First-principles data

Tl4SSe (space group C2/m), (010)-plane biaxial strain: -2.4%, cell clamped out of plane
functional: DFT (LDA)
electronic density of states near the Fermi level (within about 0.2 eV): 0.122 states/eV per atom

Zr2Pd2Sn (space group P4/mbm)
functional: PBEsol+SOC
electronic density of states near the Fermi level (within about 0.2 eV): 0.491 states/eV per atom

Ge3Si4C3 (space group Cm), (100) in-plane biaxial strain of +1%
functional: DFT-r2SCAN
electronic density of states near the Fermi level (within about 0.2 eV): 0.082 states/eV per atom
strain energy: 1.927 meV per atom
mean in-plane normal stress in the tension-positive convention: 2.155 GPa

CoNi3Cu3 (space group I4mm)
functional: DFT-r2SCAN
electronic density of states near the Fermi level (within about 0.2 eV): 0.752 states/eV per atom
spin polarization near the Fermi level: -60.97 %
maximum atom-resolved spin moment: 1.893 μ_B

Y2WMoSi2C (space group Cm), uniaxial strain ∥ [001]: +1%
functional: DFT-HSE06
electronic density of states near the Fermi level (within about 0.2 eV): 0.148 states/eV per atom

K2AlF6 (space group P-3m1), at 20 GPa
functional: DFT-r2SCAN
electronic density of states near the Fermi level (within about 0.2 eV): 1.173 states/eV per atom

Te3Se4 (space group C2/m), at 6 GPa
functional: DFT (LDA)
electronic density of states near the Fermi level (within about 0.2 eV): 0.403 states/eV per atom

KZrTe2 (space group R3m)
functional: r²SCAN+SOC
electronic density of states near the Fermi level (within about 0.2 eV): 0.592 states/eV per atom

Ta5WMn4 (space group P4/mmm), at 12 GPa
functional: r²SCAN+rVV10
electronic density of states near the Fermi level (within about 0.2 eV): 0.464 states/eV per atom

Co4CdIn3 (space group P4/mmm)
functional: r²SCAN+rVV10
electronic density of states near the Fermi level (within about 0.2 eV): 0.520 states/eV per atom

LuCuSb2 (space group P4/nmm)
functional: AM05
electronic density of states near the Fermi level (within about 0.2 eV): 0.301 states/eV per atom

PbWSSe3 (space group Pm)
functional: DFT-HSE06
electronic density of states near the Fermi level (within about 0.2 eV): 0.199 states/eV per atom

Mg2LaAu2Ga2 (space group R-3m), keeping the Mg2HfAu2Ga2 lattice
functional: SCAN+rVV10
electronic density of states near the Fermi level (within about 0.2 eV): 0.479 states/eV per atom

Sr2ZrAu3Sb4 (space group P-4m2)
functional: optPBE-vdW
electronic density of states near the Fermi level (within about 0.2 eV): 0.459 states/eV per atom

body-centered cubic V
functional: AM05
electronic density of states near the Fermi level (within about 0.2 eV): 1.743 states/eV per atom
average band velocity magnitude at E_F: 4.060 10⁵ m/s

LuCuNiGe2 (space group I-4m2)
functional: DFT-r2SCAN
electronic density of states near the Fermi level (within about 0.2 eV): 0.357 states/eV per atom